DFT results

Task: estimate the r2SCAN with semicore states result for an In atom (bonded to 6 O at 2.08 to 2.40 Å) in amorphous In-Ga-Zn oxide (In:Ga:Zn = 3:2:1) (defect-free, quenched sample 7) (remark: such values missed their lab check, which had only other elements; a learned potential made the glass).
Answer: QCC C_Q for In-115 -250 MHz

Q: What does PBEsol on rescaled r2SCAN geometries give for the Cl-H complex (off-center substitutional Cl at the Ru site, interstitial H) in Ru (ruthenium metal) (P63/mmc) (96-atom host supercell) (remark: not checked against measurements; may include binding to the vacancy beside Cl; only an order of magnitude, with no vibrational entropy)?
A: The common logarithm of the equilibrium pair formation constant at 100 °C (pairs over the product of unbound solutes, each normalised per host atom, at infinite dilution) is 4.6 and the common logarithm of the equilibrium pair formation constant at 400 °C (pairs over the product of unbound solutes, each normalised per host atom, at infinite dilution) is 2.8.

Q: What does RPBE ΔSCF on r2SCAN+rVV10 geometries give for a surface Pt atom (bonded to 9 Pt, and to N and Hf of the adsorbate; 0.3 Å above the adsorbate-free surface's top heavy atom) beside the adsorbed product of the step Hf(NMe2)4 → Hf(NMe2)3* + NMe2* on bare Pt(111) surface (coverage 0.94 × 10¹⁴ cm⁻²) (remark: its lab check passed, but had no case like this; the program warned about the relaxation's electronic state; the product may have lower forms)?
A: The BE(Pt 4f7/2) relative to the Fermi edge with single-line experimental calibration is 71.27 eV and the binding energy offset of the platinum 4f7/2 photoemission peak from the substrate's own peak is 0.20 eV.

Task: estimate the HSE06 ΔSCF result for an O atom (bonded to 1 H at 0.98 Å and 2 Ge at 1.89 to 2.04 Å; bonded to the added H; 0.5 Å into the amorphous GeO2 from the interface) at interstitial H (charge +1; 0.1 Å into the amorphous GeO2 from the interface) in a stack of GeO2 on Ge(001) (remark: atoms' shifts narrowly missed their lab check; one small model of the interface).
Answer: O 1s XPS peak shift toward higher binding energy from the average position inside the amorphous GeO2 before the defect is introduced 1.70 eV

Q: What does r2SCAN+rVV10//rev-vdW-DF2 give for an adlayer of Al(CH3) on Rh(100) (1.16 nm² cell) (remark: not checked against measurements; lies above a mixture of thinner and denser layers in rev-vdW-DF2)?
A: The average formation energy per adsorbate at a coverage of 3.4 nm⁻², relative to bulk Al and gas-phase CH4 and H2 is -1.99 eV and the average formation energy per adsorbate at a coverage of 5.2 nm⁻², relative to bulk Al and gas-phase CH4 and H2 is -2.02 eV.

Task: estimate the PBEsol ΔSCF on HSE06 geometries result for an O atom (bonded to 1 Si at 1.66 Å and 1 P at 1.66 Å with an angle of 151°; bonded to the added P; 0.1 Å into the Si0.5Ge0.5 from the Si0.5Ge0.5/SiO2 interface at the channel's upper face) at a Si dangling bond (backed by one Ge, one O and one Si) with P in place of the Si (charge 0; 0.5 Å into the Si0.5Ge0.5 from the Si0.5Ge0.5/SiO2 interface at the channel's upper face) in a stack of HfO2/SiO2/strained-Si0.5Ge0.5(001) stack (Si in-plane lattice parameter) (remark: atoms' shifts narrowly missed their lab check; one small model of the interface; the alloy is an ordered stand-in; includes this model's interface dipole).
Answer: ΔBE of O 1s (reference: mean line inside the a-SiO2 on top of the channel, defect absent) -0.90 eV, initial-state component of the O 1s BE shift with respect to the mean line in the undefected amorphous SiO2 on the channel's upper face 0.43 eV and final-state (screening) part of the O 1s shift relative to the mean line inside the amorphous SiO2 on the channel's upper face without the defect -1.33 eV

Task: estimate the HSE06 on r2SCAN geometries result for an O atom (bonded to 1 In, 1 Ga and 1 Zn; 2.93 Å from the defect) at interstitial H (charge +1; as a hydroxyl; nearest metals In at 2.7 Å, Zn at 2.9 Å, In at 3.0 Å, Zn at 3.0 Å and In at 3.0 Å) in a-InGaZnO (In:Ga:Zn = 2:2:1) (remark: such values missed their lab check; a learned potential made the glass; includes a lasting rearrangement of the glass).
Answer: ¹⁷O QCC (C_Q) 5.43 MHz

Task: estimate the hybrid DFT (HSE06) result for a complex of a La vacancy and F substituting for O in hexagonal lanthanum(III) oxide (charge -3, spin 1/2, on the O site with 4 La at a mean 2.39 Å, about Cs symmetry, nucleus: O with 4 La at 2.33 to 2.43 Å, 2.43 Å from the atom with the most spin, mean of 2 alike).
Answer: ¹⁷O hyperfine coupling (Axx + Ayy + Azz)/3 -2.19 MHz, ¹⁷O anisotropic HFCC A_aniso (A∥ = A_iso + 2A_aniso) -3.78 MHz, ¹⁷O quadrupole coupling constant 1.00 MHz, EFG asymmetry parameter η 0.52, Voronoi spin population of the atom 0.070 electrons and p contribution to the site's PAW-sphere spin magnetisation 0.014 electrons

Q: What does r2SCAN molecular dynamics give for the recoil ejection of MgF from the surface of MgO(100) with each replaced O exchanged for 2 F, 11.4 per nm², starting from the bare surface (recoil of 13.8 eV along the outward normal given to the entire MgF group with the ligands it shares with neighbours, 4 Mg–F and 1 F–Mg surface bonds, Mg 0.45 Å beneath the top atom, cell area 1.41 nm², 0 K, one trajectory)?
A: The maximum displacement magnitude among slab atoms when the MgF has just cleared the surface is 0.83 angstrom.

Task: estimate the RPBE on rescaled r2SCAN geometries result for a freestanding 1.75 nm (100) film of CoSi (cobalt monosilicide) (P213) (32 at. layers, each face Co/Si-term. and cut 0.87 Å above next Co/Si layer, ordered N(ads) on top face, 5.2 at./nm², T = 300 K, I ∥ higher-conductance in-plane <100>) (remark: not checked against measurements; functionals differ widely on its moments).
Answer: ballistic-limit G/W (chemical potential shift Δμ = -0.2 eV) 5.11 G₀/nm, ballistic-limit G/W (chemical potential shift Δμ = -0.1 eV) 4.24 G₀/nm, ballistic-limit G/W (chemical potential shift Δμ = +0.1 eV) 3.82 G₀/nm and ballistic-limit G/W (chemical potential shift Δμ = +0.2 eV) 4.21 G₀/nm

Task: estimate the r2SCAN+rVV10 result for a surface Si atom (bonded to Si and 4 Ti, and to Mo of the adsorbate; 0.1 Å below the adsorbate-free surface's top heavy atom) beside intact adsorbed MoOCl4 on clean C54-TiSi2(001) (coverage 0.64 × 10¹⁴ cm⁻²) (remark: the thin slab distorts; the surface is metastable, as it has a lower form; partly dissociated, with a bond stretched by over 18%; at best metastable, as a reacted form is lower).
Answer: bonded Si–Si distance 2.44 angstrom, min. Si-Ti bond distance 2.52 angstrom, d_max(Si–Ti) 2.80 angstrom and r(Si_surf–Mo_ads) 2.50 angstrom

Q: What does ωB97M-V//ωB97X-D3(BJ) give for the gas-phase dissociative ionization e⁻ + Hf(OMe)4(SMe2) → Hf(OMe)4 + Me2S⁺ + 2 e⁻ (remark: not checked against measurements)?
A: The thermodynamic threshold energy at 0 K is 8.99 eV.

Task: estimate the DFT (r2SCAN) result for a complex of a substitutional Au atom and a substitutional Al atom in silicon-I (ground-state configuration in each charge state) (remark: the spin is unsure).
Answer: trap level Et − Ev (0/-) 0.44 eV, d(ET − EV)/dp, 0/-1 level -4 meV/GPa and d[EC − ε(0/-1)]/dP -14 meV/GPa

Task: estimate the r2SCAN+rVV10 result for ZrO2:Sr,Ta (6.25 and 12.5 cat%, respectively) in the monoclinic P21/c phase (relaxed lattice parameters and positions (zero stress), one Zr26Ta4Sr2O64 SQS, no configurational averaging) (remark: not checked against measurements).
Answer: shortest axis of the pseudocubic unit cell 5.144 angstrom, second-longest pseudocubic lattice parameter 5.238 angstrom and longest pseudocubic lattice parameter 5.285 angstrom

Task: estimate the PBEsol ΔSCF on r2SCAN+rVV10 geometries result for a Cl atom (in Cl3Mo; bonded to Mo) of the adsorbed product of the step MoCl4* → MoCl3* + Cl* (earlier: MoCl5 dissociates at its bond to Cl) on bare Ir(111) surface (coverage 0.98 × 10¹⁴ cm⁻²) (remark: not checked against measurements; the product may have lower forms; a charge-transfer final state, so the main line may lie higher).
Answer: BE(Cl 2p3/2) + Φ(adsorbate-free surface) − BE(Cl 2p3/2, Cl bonded to H in HCl gas) -4.23 eV

Task: estimate the harmonic transition-state theory on optB88-vdW//rev-vdW-DF2 result for the Langmuir–Hinshelwood step TiCl4* + H* → TiCl3* + HCl* on H-precovered (17.1 H per nm²), Al-terminated Al3Ti(110) (slab cell with a surface area of 1.4 nm²) (remark: the same calculation in rev-vdW-DF2 missed its lab check on clean surfaces' barriers; an adsorbed state may be short-lived; the barrier may be far too high, as the path may not begin at the reactant's lowest pose; the surface itself rearranges; the layer rearranges into a higher form than its reference, and a lower one may exist; the search may have missed a lower arrangement of the layer; may be too fast, as any rise to the separated fragments isn't counted).
Answer: common logarithm of the rate constant of the forward reaction in s⁻¹ per site, at 200 °C and unit coverages -13.0, common logarithm of the rate constant of the forward reaction in s⁻¹ per site, at 300 °C and unit coverages -8.4 and common logarithm of the rate constant of the forward reaction in s⁻¹ per site, at 400 °C and unit coverages -5.2

Task: estimate the DFT-PBEsol result for diffusion of the pair of substitutional S and a vacancy on Ru sites along the Σ3 (111)[1-10] symmetric tilt grain boundary in CsCl-type RuAl (remark: not checked against measurements; the defect's lowest form includes an antisite, and might come apart; a path might leave an antisite behind).
Answer: minimum migration barrier over directions, relative to the bulk value 0.24 eV and migration barrier in the easiest direction minus the bulk's, plus the segregation energy -1.14 eV

Task: estimate the transition-state theory with Eckart tunneling on ωB97M-V//ωB97X-D3(BJ) result for the gas-phase protolysis SiH2I2 + PH3 → PH2SiH2I + HI (remark: this method missed its lab check on rates).
Answer: base-10 logarithm of the limiting high-pressure rate constant k∞ in cm³ molecule⁻¹ s⁻¹ at 100 °C -29.8, base-10 logarithm of the limiting high-pressure rate constant k∞ in cm³ molecule⁻¹ s⁻¹ at 200 °C -26.3, base-10 logarithm of the limiting high-pressure rate constant k∞ in cm³ molecule⁻¹ s⁻¹ at 300 °C -24.0 and base-10 logarithm of the limiting high-pressure rate constant k∞ in cm³ molecule⁻¹ s⁻¹ at 400 °C -22.3

Q: What does B2GP-PLYP-D3(BJ)//ωB97X-D3(BJ) give for the gas-phase dissociative electron attachment e⁻ + ScCl2(NMe2) → ScCl2⁻ + NMe2 (remark: not checked against measurements)?
A: The thermodynamic threshold energy at 0 K is 2.49 eV.

Q: What does r2SCAN+rVV10 give for the etch reaction FeCl2(s) + 2 CH4(g) → Fe(CH3)2(g) + 2 HCl(g) of FeCl2 bulk (C2/m)?
A: The energy of the overall reaction per atom removed is 6.42 eV.

Q: What does ωB97M-V/SMD//B3LYP-D4 give for the aqueous oxidation of the Ge-Ge bond of Ge(GeH3)2(OH)-GeH3 (a cluster model of germanium) by H2SO5 (3 further explicit waters, etchant at 1 mol/L, its parts already together, one-step oxidation) (remark: this method missed its lab check; B3LYP-D4 and ωB97M-V disagree, so the saddle may be misplaced; probably too high, as this functional overestimates saddles with a long O-O bond; ωB97M-V's barriers for Ge and SiGe are far above those from measured etch rates)?
A: The gas-phase ΔEel part of the activation Gibbs energy at 25 °C is 33.9 kJ mol⁻¹, the contribution of implicit solvation to the free energy of activation at 25 °C is 19.7 kJ mol⁻¹, the ΔZPVE term in ΔG‡ (25 °C) is -0.8 kJ mol⁻¹, the thermal correction to ΔH‡ at 25 °C (ZPE not included) is 2.4 kJ mol⁻¹ and the −TΔS‡ at 25 °C is 52.5 kJ mol⁻¹.

Task: estimate the HSE06 ΔSCF on r2SCAN+rVV10 geometries result for a C atom (in a molecule with no bond to the surface; bonded to 2 H, N and C; one of 2 alike) of intact adsorbed SiMe3(NEt2) on amorphous Al2O3 with 7.2 OH per nm² (coverage 0.90 per nm²) (remark: not checked against measurements; one small patch, and a learned potential made the glass; the surface is metastable, as it has a lower form).
Answer: core-level C 1s binding-energy shift (relative to C bonded to 2 H, N and C in gaseous SiMe3(NEt2)) -0.38 eV

Q: What does r2SCAN ΔSCF give for an In atom (with a share of the trapped electrons; neighbours O at 2.16, 2.24, 2.26 and 2.27 Å; nearest metal In at 2.87 Å; 1.71 Å from the defect) at an O vacancy with one H 2.6 Å away (charge -1; as H on metal; the missing O was bonded to 3 In; the metals nearest to the vacant site are In at 1.7 Å, In at 1.8 Å, In at 2.3 Å, In at 3.1 Å and Ga at 3.4 Å) in a-InGaZnO (In:Ga:Zn = 2:1:1) (remark: not checked against measurements; a learned potential made the glass; it may ionize in a larger cell; metals trap two of the electrons, and in HSE06 such forms are almost never as stable as charge +1; without the cell's charged background, about 0.2 eV higher per unit of positive charge)?
A: The In 3d core-level shift (CLS) from the mean In binding energy in the pristine film is -0.49 eV.

Task: estimate the r2SCAN on r2SCAN+rVV10 geometries result for a free-standing (001) film of 6 cation layers cut from monoclinic (P21/c) ZrO2 (2×1 cell, bare, doped with 1 Nb for Zr and 1 N for O per 54 Å² cell, dopants in the outermost cation layer) (remark: the same calculation in r2SCAN+rVV10 missed its lab check).
Answer: segregation energy from the film center, negative if favorable -0.728 eV per Nb

Task: estimate the r2SCAN on HSE06 geometries result for a complex of a H interstitial defect and Y substituting for Zr in HfZrO4 (HZO) (Pc) (polar orthorhombic phase, Hf and Zr in alternate (001) planes, charge -1, spin 1/2, about C1 symmetry, nucleus: Zr with 7 O at 2.11 to 2.28 Å and 1 H at 2.50 Å, with the most spin) (remark: hardly checked against measurements for such a metal; this charge is never the stable one; much of the isotropic part may be the PAW potential's error; the isotropic part is numerically unsure by about 3 MHz; the orbital term is left out, and may be large; the isotropic part lacks core polarization; in a test radical the isotropic part was over 25% off the all-electron value).
Answer: ⁹¹Zr isotropic hyperfine coupling constant 34.0 MHz

Task: estimate the DFT (r2SCAN) result for an O atom (bonded to 1 In and 3 Zn; 2.74 Å from the defect) at two interstitial H from a split H2 (charge 0; as one H on metal and a hydroxyl; the metals nearest to either H are Zn at 1.7 Å, Zn at 1.8 Å, Zn at 2.2 Å, In at 2.6 Å and In at 2.8 Å) in amorphous In-Ga-Zn oxide (In:Ga:Zn = 2:1:3) (remark: such values missed their lab check; a learned potential made the glass).
Answer: ¹⁷O QCC (C_Q) -2.08 MHz and EFG asymmetry parameter η 0.35

Q: What does hybrid DFT (HSE06) give for C at an interstitial site near the interface between (11-20)-oriented 4H-SiC and its SiO2 overlayer (in SiO2 (amorphous), d = 2.5 Å from interface 2, bonded neighbours 2 O + 1 Si and 2 O + 1 Si in charge states +2 and -2, respectively) (remark: one site in one model; shallow levels aren't counted; includes a wider rearrangement of the stack; its rebonding leaves an atom further out short of a bond; the defect moves or rebonds away from this site)?
A: The q(EF = E_VBM), 4H-SiC is 1 e and the stable charge state at the CBM of 4H-SiC is -2 e.

Q: What does hybrid DFT (HSE06) give for a regular Si-Si bond with added 2 F near the interface of SiO2 on relaxed Si0.25Ge0.75(001) (in the Si0.25Ge0.75, 0.7 Å away from interface 2) (remark: one site in one model)?
A: The net spin moment of the cell at charge 0 is 0.00 μ_B.

Task: estimate the DD-PBE0 on HSE06 geometries result for Tc substituting for Ga in β-gallia (charge +2, spin 1, on the Ga site with 6 O at a mean 2.00 Å, about C1 symmetry, nucleus: Ga with 6 O at 1.91 to 2.18 Å, 3.17 Å from the atom with the most spin) (remark: the isotropic part lacks core polarization).
Answer: gallium-69 contact hyperfine constant 29.2 MHz and anisotropic part (A∥ − a_iso)/2 of the ⁶⁹Ga hyperfine interaction 1.50 MHz

Task: estimate the DD-RSH-CAM result for Er on Ga's site in GaAlSb2 (P-4m2) (an ordered alloy).
Answer: Er–Sb nearest-neighbour bond length for charge 0 2.92 angstrom and off-center distance of the Er dopant, charge state 0 0.06 angstrom

Q: What does PBEsol on HSE06 geometries give for a complex of interstitial O and Cl substituting for O in monoclinic zirconium oxide (P21/c) (charge -2, spin 1/2, on the O site with 3 Zr at a mean 2.09 Å, about C1 symmetry, nucleus: Zr with 7 O at 2.05 to 2.28 Å, 5.63 Å from the atom with the most spin) (remark: hardly checked against measurements for such a metal; much of the isotropic part may be the PAW potential's error; the isotropic part is numerically unsure by about 3 MHz; the orbital term is left out, and may be large; the isotropic part lacks core polarization)?
A: The ⁹¹Zr isotropic hyperfine coupling constant is -7.58 MHz.

Task: estimate the DD-PBE0 on HSE06 geometries result for a complex of Ga substituting for Al and Ca substituting for Al in wurtzite aluminum nitride (P63mc) (charge +1, spin 1, about C1 symmetry, nucleus: Al with 4 N at 1.85 to 1.91 Å, 3.93 Å from the atom with the most spin) (remark: the isotropic part lacks core polarization).
Answer: ²⁷Al Fermi contact coupling A_iso -13.9 MHz and ²⁷Al anisotropic hyperfine constant b (A∥ = a + 2b) 0.41 MHz